Crystal	Space group	System	Method	Remark	Result
AlGaInP3	C2221, No. 20	(110) face, t_film = 15.9 Å	r2SCAN	-	ionization potential 5.2 eV
Mg2CdHg3S6	Cm	-	HSE06@PBE	-	calculated band-gap energy 1.5 eV
SnAl2	P6222	-	PBEsol	-	average volume per atom 20 Å³ per atom
CoAgCu2	P3m1	Fe substituting for Co, 11.1% Fe	r2SCAN	-	unit-cell parameter a 2.634 Å; lattice constant c 8.674 Å; average distance from the impurity site to the 12 nearest atoms 2.670 Å; change in average atomic volume 0.240 %
TaVN2	P-6m2	(11-20) surface, 4.3 Å film	PBE	-	average nearest-neighbour interatomic distance 2.013 Å; distance between the top and bottom atomic planes of the slab 2.820 Å; minimum interatomic distance 1.939 Å
InTlTe5	I-4, No. 82	neutral missing Te atom (4-fold site), cell size N_atoms = 28	HSEsol	-	calculated width of the largest electronic gap close to EF 0.454 eV; calculated E_gap (HOMO-LUMO) 0.000 eV; maximum local spin moment 0.000 Bohr magnetons
Ta2ScYO8	P2, No. 3	neutral Y-on-Ta antisite (site 2 of 2), cell size N_atoms = 24	vdW-DF-cx	-	net spin magnetic moment per cell 2 Bohr magnetons; maximum local spin moment 0.379 Bohr magnetons
Nb2TaAsP2	Cm, No. 8	S substitutional on P (site 3 of 4), substituted fraction x = 1/12	LDA	doubtful: it includes the strain energy of another functional's geometry	ΔE_sub -0.7 eV
MoW2S5Te	Cm, No. 8	two-dimensional structure, 1L	PBE	doubtful	mh* (harmonic average over directions) 0.528 m_0
Mg3ZnS4	P4/mmm	(110) surface, 5.1 Å film	RPBE	-	ionization potential 5.3 eV
Pd	Fm-3m	(001) surface, 5.9 Å film	PBEsol	-	DOS within ~0.2 eV of EF 2.249 states/eV per atom
Ga2PAs	P3m1, No. 156	(11-20) face, t_film = 3.9 Å	LDA	doubtful: it includes the strain energy of another functional's geometry	E_surf 0.7 J/m²
Ga4In3As7	Cm, No. 8	neutral missing As atom (site 1 of 7), 42 atoms per supercell, pure elements as reference	PBE	-	energy of formation 1.9 eV
AuCsI2Cl	I4/mmm, No. 139	-	PBEsol	-	effective mass of electrons 0.15 m_0
CdZnTe2	P-4m2, No. 115	-	bond-order (force field)	-	Debye temperature ΘD from the average sound velocity 198.0 K
BaSbCl	Cc, No. 9	(010) face, t_film = 5.3 Å	PBE	doubtful: the cells may differ in a second way, such as a distortion that only some of them made, so their differences needn't come from the stated change	average nearest-neighbour interatomic distance 2.959 Å; distance between the top and bottom atomic planes of the slab 7.065 Å; minimum interatomic distance 2.926 Å